First-principles data

Au2MgSiSe4 (I-42m, no. 121)
functional: HSE06
formation energy from the elements: -0.47 eV per atom

NbMo2Te6 (C2/m)
functional: rev-vdW-DF2
remark: doubtful: it includes the strain energy of another functional's geometry
formation energy from the elements: -0.25 eV per atom

AuRhNb (I4mm, no. 107)
functional: MACE-MPA-0 (machine-learned potential)
formation energy from the elements: -0.31 eV per atom

SnAlTa4 (I422, no. 97)
functional: HSE06
formation energy from the elements: -0.02 eV per atom

ZnCu2Sc (Fm-3m, no. 225)
functional: PBEsol
formation energy from the elements: -0.26 eV per atom

IrSBr (Pmmn, no. 59)
functional: rVV10
formation energy from the elements: -0.48 eV per atom

TaBaP2 (R-3m, no. 166)
functional: WC
remark: doubtful: it includes the strain energy of another functional's geometry
formation energy from the elements: -0.81 eV per atom

FeLiI4 (P2/m, no. 10)
functional: HSE06
remark: doubtful: it includes the strain energy of another functional's geometry
formation energy from the elements: -0.77 eV per atom

RhCo3Pt2 (Pmm2, no. 25)
functional: MACE-MPA-0 (machine-learned potential)
formation energy from the elements: -0.02 eV per atom

PtCd2Sr (Cmcm, no. 63)
functional: PBEsol
formation energy from the elements: -0.53 eV per atom

Ni2SbAsO8 (Imm2, no. 44)
functional: r²SCAN+rVV10
remark: doubtful: it includes the strain energy of another functional's geometry
formation energy from the elements: -1.32 eV per atom

VNbMo2Se8 (Pmm2, no. 25)
functional: LDA
remark: doubtful: it includes the strain energy of another functional's geometry
formation energy from the elements: -0.73 eV per atom

Bi3Ag7 (C2/m, no. 12)
functional: LDA
remark: doubtful: it includes the strain energy of another functional's geometry
formation energy from the elements: 0.15 eV per atom

CoVTa (P4/nbm, no. 125)
functional: MACE-MPA-0 (machine-learned potential)
formation energy from the elements: -0.14 eV per atom

CoCr3Mn (I4mm, no. 107)
functional: PBEsol
formation energy from the elements: 0.10 eV per atom

MgZr7 (Immm)
functional: r2SCAN
formation energy from the elements: 0.02 eV per atom

Sn3TlY12 (P4/mmm, no. 123)
functional: optB88-vdW
remark: doubtful: it includes the strain energy of another functional's geometry
formation energy from the elements: -0.38 eV per atom

Cd2PbSeTe2 (P3m1, no. 156)
functional: HSE06
formation energy from the elements: -0.52 eV per atom

Pt3AgGa2 (P4/mmm)
functional: PBEsol
formation energy from the elements: -0.43 eV per atom

K2UF6 (potassium hexafluorouranate(IV)) (P-62m, no. 189)
functional: PBEsol
formation energy from the elements: -3.26 eV per atom

ScPd2Ga4 (R-3m)
functional: optB88-vdW
remark: doubtful: it includes the strain energy of another functional's geometry
formation energy from the elements: -0.56 eV per atom

MnSr2Ge2OS6 (P-42_1m, no. 113), spins ferromagnetic
functional: HSE06
remark: doubtful: it includes the strain energy of another functional's geometry
formation energy from the elements: -1.42 eV per atom

Lu5Se4S (I4/mmm, no. 139)
functional: SOGGA11
formation energy from the elements: -1.79 eV per atom

Co2Ni3Al4 (Pmmm)
functional: r2SCAN
remark: doubtful: it includes the strain energy of another functional's geometry
formation energy from the elements: -0.14 eV per atom